Q: What does PBEsol on r²SCAN geometries give for Re on Nb's site in amorphous NbN (mean over sites) (remark: not checked against measurements; a learned potential made the glass)?
A: The substitutional defect formation energy (bulk Re and bulk Nb reservoirs) is 2.60 eV.

Q: What does non-spin-polarized r²SCAN+rVV10//rev-vdW-DF2 give for the reaction CH2CCH(CH2)O* + O* → CH2CH(O)CCH* + OH* on Ir(100) (remark: the same calculation in rev-vdW-DF2 missed its lab check; these minima needn't be the lowest)?
A: The E$_a$,fwd (from the adjacent pre-TS minimum) is 0.710 eV and the barrier of the reverse reaction from the nearest minimum on the product side of the transition state is 0.215 eV.

Q: What does RPBE//rev-vdW-DF2 give for SiI$_4$(ads) → SiI$_3$(ads) + I(ads) on CoSi$_2$(110) with mixed Co/Si termination (remark: not checked against measurements)?
A: The surface reaction energy ΔE, each adsorbate in its own cell is -1.29 eV.

Q: What does r²SCAN on HSE06 geometries give for Ca$_\text{Hf}$ in monoclinic hafnia (charge -1, spin 1/2, about C1 symmetry, nucleus: O with 3 Hf at 2.04 to 2.19 Å, 2.74 Å from the atom with the most spin) (remark: this charge is never the stable one; in a test radical the isotropic part was over 25% off the all-electron value)?
A: The isotropic hyperfine parameter a for ¹⁷O is -11.9 MHz and the anisotropic part b of the ¹⁷O hyperfine interaction (A∥ = a$_{iso}$ + 2b) is -9.94 MHz.

Task: estimate the HSE result for the N_Si–H complex near the Si(001)/Si$_3$N$_4$ interface (9.0 Å deep in Si, measured from interface 2) (remark: one site in one model; one charge is only metastable; the passivant doesn't stay bonded at the defect; this method missed its lab check).
Answer: trap energy E$_T$ − E$_V$ for the +1/0 transition, referenced to the Si valence band -0.30 eV

Task: estimate the r²SCAN result for a metal with a share of the trapped electrons at an O vacancy (charge 0) in amorphous Ga-Zn-O with Ga:Zn = 1:5 (remark: such values missed their lab check; a learned potential made the glass).
Answer: magnitude of the ⁷¹Ga quadrupole coupling constant C_Q, averaged over 17 sites where the metal is Ga 17.6 MHz, ⁷¹Ga QCC magnitude (C_Q), min. of 17 sites where the metal is Ga 9.1 MHz, max abs(C_Q) of ⁷¹Ga for 17 sites with Ga as that atom 29.9 MHz and 1σ variability of the ⁷¹Ga QCC magnitude (C_Q) among 17 Ga sites 5.5 MHz

Q: What does RPBE//r²SCAN+rVV10 give for the reaction PH2C(CH3)3(g) → PHC(CH3)3* + H* (dissociative adsorption) at the two atoms of one dimer (bare As and bare As) on bare GaAs(001)-β2(2×4) (top-layer dimer, 2.55 nm² cell) (remark: r2SCAN+rVV10 missed its lab check on barriers)?
A: The apparent activation energy (TS relative to the separated reactants) is 1.21 eV and the backward barrier from an intermediate is 0.77 eV.

Q: What does HSE give for Pt$_\text{Si}$ in 3C-silicon carbide [F$\bar{4}$3m, No. 216] (net spin moment: 0 μB for charge +2, 1 μB for charge +1) (remark: the same atoms are lower as another defect)?
A: The (2+/+) thermodynamic transition level above the valence band edge is 0.69 eV and the (2+/+) thermodynamic transition level below the conduction band edge is 1.54 eV.

Task: estimate the HSE06-D3(BJ)//r²SCAN+rVV10 result for the reaction Pb(CH3)* + F* + Al(CH3)3(g) → Pb(CH3)2* + AlF(CH3)2(g) at a top Pb atom (originally bonded to 7 F) on β-PbF$_2$ (111) surface (1.35 nm² slab cell) (remark: not checked against measurements; may include a rearrangement of the surface).
Answer: reaction energy of ligand uptake -0.16 eV

Task: estimate the harmonic transition-state theory on r²SCAN+rVV10//rev-vdW-DF2 result for AlClF(ads) → AlF(ads) + Cl(ads) on Al-terminated Ni$_2$Al$_3$(10$\bar{1}$1) (remark: the same calculation in rev-vdW-DF2 missed its lab check on barriers).
Answer: log10 of the rate constant of the forward reaction in s⁻¹ at 200 °C 9.9, log10 of the rate constant of the forward reaction in s⁻¹ at 300 °C 10.4, log10 of the rate constant of the forward reaction in s⁻¹ at 400 °C 10.7 and base-10 logarithm of the per-site reverse rate constant in s⁻¹ at 300 °C and unit coverages 6.5

Task: estimate the HISS result for C substituting for Si close to the interface between SiO$_2$ and 4H-SiC(11$\bar{2}$0) (4.8 Å into the amorphous SiO2 from interface 2, at a site bonded to 4 O, Fermi level at the VBM of 4H-SiC, against graphite and Si) (remark: one site in one model; not checked against measurements).
Answer: E^f (q = 0) 6.52 eV

Task: estimate the ωB97M-V/SMD//B3LYP-D4 result for the aqueous oxidation of the Si-Ge bond of SiH2-Ge on an edge of a ten-atom cage cut from silicon and capped with H, as on a (100) face, with Si elsewhere (a cluster model of SiGe) by H2O2 (explicit solvation by 3 extra waters, 1 molar etchant, oxidation in more than one elementary step) (remark: this method missed its lab check).
Answer: G(reactant complex) − G(separated reactants) at 25 °C 27.0 kJ mol⁻¹, free energy ΔG of the reaction intermediate referenced to infinitely separated reactants (adduct, 25 °C) 100.9 kJ mol⁻¹, Gibbs free energy of TS2 relative to separated reactants (Ge–O formation, Si–Ge cleavage, O–O cleavage and 2 H transfers, 25 °C) 116.5 kJ mol⁻¹ and ΔG(separated reactants → product complex) at 25 °C -375.4 kJ mol⁻¹

Q: What does r²SCAN give for an O atom (neighbours Ga at 1.83 Å (which has 4 O), In at 2.03 Å (4 O), In at 2.14 Å (6 O); 4.2 Å from the defect) at an O vacancy holding one H (charge 0; as H on metal; the missing O was bonded to 1 In and 2 Zn; nearest metals Zn at 1.7 Å, Zn at 2.0 Å, In at 2.3 Å, Zn at 3.0 Å and Zn at 3.1 Å) in amorphous 1:1:2 indium-gallium-zinc oxide (remark: a learned potential made the glass; this form is never the stable one in HSE06)?
A: The s-projected atomic spin population (PAW sphere) is 0.004 electrons and the p-electron spin moment of the atom within its PAW sphere is 0.059 electrons.

Task: estimate the ωB97M-V//ωB97X-D3(BJ) result for the gas-phase ligand exchange YCp3 + AlH3 → YHCp2 + AlH2Cp (remark: not checked against measurements).
Answer: enthalpy of reaction at 298 K 98.5 kJ mol⁻¹, Gibbs free energy of the products relative to the reactants at 100 °C and 1 bar 69.2 kJ mol⁻¹, Gibbs free energy of the products relative to the reactants at 200 °C and 1 bar 61.5 kJ mol⁻¹, Gibbs free energy of the products relative to the reactants at 300 °C and 1 bar 53.8 kJ mol⁻¹ and Gibbs free energy of the products relative to the reactants at 400 °C and 1 bar 46.2 kJ mol⁻¹

Q: What does harmonic transition-state theory on RPBE//rev-vdW-DF2 give for the reaction Ru(dmbd)(CO)3* → Ru(dmbd)(CO)2* + CO* on Al-terminated RuAl(100) precovered with 1.2 dmbd per nm² (1.61 nm² cell, dmbd: 2,3-dimethylbutadiene) (remark: the barrier may be far too high, as the path may not begin at the reactant's lowest pose; the saddle has no imaginary mode on a rigid slab; any barrier to entering the layer is left out; may be too fast, as any rise to the separated fragments isn't counted)?
A: The log10 of the reactive sticking coefficient at 300 °C, neglecting site blocking by the layer is -23.6.

Q: What does PBEsol ΔSCF on HSE06 geometries give for a Ge atom (bonded to 2 Si at 2.45 to 2.46 Å and 1 Ge at 2.53 Å; 0.0 Å from the defect's centre; 0.7 Å into the Si0.5Ge0.5 from the interface) at a Ge dangling bond (backed by two Si and one Ge) (charge -1; 0.7 Å into the Si0.5Ge0.5 from the interface) in a stack of SiO2 on relaxed Si0.5Ge0.5(001) (remark: atoms' shifts narrowly missed their lab check; one small model of the interface; the alloy is an ordered stand-in)?
A: The ΔE$_B$(Ge 2p) with respect to the mean E$_B$ inside the Si$_{0.5}$Ge$_{0.5}$ without the defect is -1.03 eV, the Ge 2p initial-state shift with respect to the average binding energy in the interior of the Si$_{0.5}$Ge$_{0.5}$ without the defect is -1.19 eV and the screening part of ΔBE(Ge 2p) vs. avg. BE inside defect-free Si$_{0.5}$Ge$_{0.5}$ is 0.16 eV.

Task: estimate the HSE result for Ru$_\text{i}$ in rhombohedral BTO (Δμ$_i$ = 0 for all elements, relative to the elemental phases) (remark: a lower state may be missing; a hybrid suits this metal reservoir poorly; not checked against measurements).
Answer: formation energy with the Fermi level at midgap 4.01 eV, favoured charge state with the Fermi energy at the middle of the band gap 3 e, defect formation energy ΔH$_D$,q (q = +5, E$_F$ = E$_V$) -3.51 eV, defect formation energy ΔH$_D$,q (q = +4, E$_F$ = E$_V$) -3.30 eV, defect formation energy ΔH$_D$,q (q = +3, E$_F$ = E$_V$) -2.23 eV and defect formation energy ΔH$_D$,q (q = +2, E$_F$ = E$_V$) -0.10 eV

Task: estimate the HSE06 at r²SCAN's lattice result for N on O's site next to a vacancy of Sc in cubic Sc2O3 [Ia-3] (charge +1, C1 symmetry, local vibrational mode: the 2nd highest of 2, an asymmetric O-N-O stretch) (remark: its lab check passed, but had no case like this).
Answer: wave number within the harmonic approximation 960 cm-1

Task: estimate the r²SCAN result for an O atom (bonded to 2 In, 1 Ga and 1 Zn at 1.92 to 2.31 Å) in amorphous 3:1:1 indium-gallium-zinc oxide (pristine, quenched model 7) (remark: such values missed their lab check; a learned potential made the glass).
Answer: electric quadrupole coupling constant C_Q of the O-17 nucleus 2.04 MHz and quadrupole asymmetry parameter η 0.79

Task: estimate the HSE06-D3(BJ)//r²SCAN+rVV10 result for the reaction O-Y(C5H5)2* + H2O → O-Y(C5H5)(OH)* + CpH (co-reactant's ligand exchange; following O-H* + YCp3 → O-Y(C5H5)2* + CpH; the grafted Y is bonded to one O and one OH of the surface) on α-cristobalite SiO$_2$(101) with a single-silanol surface concentration of 4.9 × 10¹⁴ cm⁻² (A$_{cell}$ = 1.63 nm²) (remark: r2SCAN+rVV10 missed its lab check on barriers).
Answer: forward barrier from the adsorbed state 1.10 eV, ΔE‡ relative to separated reactants 0.07 eV and transition-state energy relative to the adsorbed products 0.32 eV

Task: estimate the HSE06-D3//r²SCAN+rVV10 result for SiH2(NHtBu)2 adsorbed on bare MgO(100) (coverage 0.71 per nm², intact) (remark: not checked against measurements).
Answer: E$_{ads}$ (negative for stable adsorption) -2.28 eV

Q: What does r²SCAN give for Li$_\text{i}$ in monoclinic Al$_7$ScN$_8$ [Cm, No. 8] (atomically ordered alloy) (remark: a lower state may be missing)?
A: The unpaired-spin count for q = +1 is 0.0 and the unpaired-spin count for q = 0 is 1.

Task: estimate the G0W0@ωB97X-D3(BJ)//ωB97X-D3(BJ) result for gaseous Se(OMe)2 (name: dimethoxoselenium).
Answer: ionization energy of occupied level 7, counted from the highest, degenerate levels grouped 16.2 eV and ionization energy of occupied level 8, counted from the highest, degenerate levels grouped 16.7 eV

Task: estimate the r²SCAN result for an O atom (bonded to 3 Ga; 3.06 Å from the defect) (the higher in shift of 2 such) at an O vacancy with one H 3.0 Å away (charge -1; as H on metal; the missing O was bonded to 3 Ga; the metals nearest to the vacant site are Ga at 1.5 Å, Ga at 1.8 Å, Ga at 2.3 Å, Ga at 3.2 Å and Ga at 3.5 Å) in amorphous-phase Ga$_2$O$_3$ (remark: not checked against measurements; a learned potential made the glass; metals trap two of the electrons; without the cell's charged background, about 0.2 eV higher per unit of positive charge; with the core hole its sign may differ).
Answer: O 1s binding energy shift in the initial-state approximation, relative to the O mean in the pristine film -0.02 eV and initial-state O 1s core-level binding energy shift relative to the same atom in the defect-free structure -0.39 eV

Q: What does HISS give for a Ge dangling bond back-bonded to three Ge atoms near the Al$_2$O$_3$/Ge(001) interface (0.6 Å into the Ge from interface 2, the lower (001) face of Ge against Al2O3, total charge 0, reaction: among the atoms of Ge• + HCl, a step that breaks O-Al, Al-Cl, O-H and Al-Cl and forms Ge-Cl, Ge-H and Al-O) (remark: one path at one site in one model; a more direct path may be much lower; not checked against measurements)?
A: The relative energy of the transition state (zero: separated neutral dangling bond and HCl gas molecule) is 1.71 eV.

Q: What does LAK on r²SCAN geometries give for an In atom (bonded to 6 O; 3.73 Å from the defect) at an O vacancy (charge +2; the missing O was bonded to 2 In, 1 Ga and 1 Zn; nearest metals Zn at 2.3 Å, Ga at 2.3 Å, In at 2.4 Å, In at 2.4 Å and Zn at 3.7 Å) in melt-quenched amorphous InGaZnO$_4$ (quench rate 3 K/ps) (remark: such values missed their lab check, which had only other elements; a learned potential made the glass)?
A: The ¹¹⁵In NMR quadrupolar coupling parameter C_Q is -269 MHz.

Q: What does optB86b-vdW on r²SCAN geometries give for vacancy-mediated iron diffusion in orthorhombic zirconium disilicide [Cmcm, No. 63] (substitutional on the Zr site, bound to V_Zr, lattice parameters c < a < b) (remark: not checked against measurements; may not be converged with the cell's size)?
A: The solute–vacancy binding energy (positive = attractive) is 0.66 eV.

Q: What does optB86b-vdW on r²SCAN geometries give for vacancy-mediated rhodium diffusion in orthorhombic iridium monosilicide [Pnma, No. 62] (Ir sublattice, paired with V_Ir, lattice parameters b < a < c) (remark: not checked against measurements)?
A: The solute–vacancy binding energy (positive = attractive) is 0.00 eV.

Task: estimate the r²SCAN result for a Ga atom (with a share of the trapped electrons; neighbours O at 1.91, 1.92 and 1.96 Å; nearest metal Ga at 2.48 Å; 1.51 Å from the defect) at an O vacancy (charge 0; the missing O was bonded to 3 Ga; nearest metals Ga at 1.5 Å, Ga at 1.5 Å, Ga at 3.4 Å, Ga at 3.7 Å and Ga at 3.7 Å) in amorphous In-Ga-O with In:Ga = 1:5 (remark: not checked against measurements; a learned potential made the glass; includes a lasting rearrangement of the glass; with the core hole its sign may differ).
Answer: Ga 1s binding energy shift in the initial-state approximation, relative to the Ga mean in the pristine film -0.09 eV and initial-state Ga 1s core-level binding energy shift relative to the same atom in the defect-free structure -0.46 eV

Q: What does rev-vdW-DF2 give for an ordered monolayer of the alkyne C10H18 (Ge-H* + R-C≡CH → Ge-CH=CHR*, R = octyl) on H-passivated Ge(111) surface with one H per top-layer Ge (areal density 4.81 nm⁻², 2-molecule supercell) (remark: this kind of calculation missed its lab check; such tilts were far too large)?
A: The average angle between the molecular tails and the surface normal is 35 deg.

Task: estimate the RPBE//rev-vdW-DF2 result for the reaction Ni(acac)2* → Ni(CH3C(O)CHC(CH2)O)(acac)* + H* on Al-terminated NiAl(100) (acac: acetylacetonate).
Answer: activation energy from the adsorbed reactant 0.92 eV and E$_{TS}$ relative to the gas-phase reactant -2.85 eV

Q: What does rev-vdW-DF2//r²SCAN+rVV10 give for molybdenum (211) surface, bare before adsorption, with 12.4 × 10¹⁴ S atoms/cm² adsorbed (0.97 nm² slab cell) (remark: a rebuilt layer, which a real surface needn't reach; r2SCAN+rVV10 missed its lab check on level shifts; r2SCAN+rVV10's magnetism here may be an artefact)?
A: The work function (WF) is 5.24 eV and the ΔΦ relative to the unmodified surface is 0.89 eV.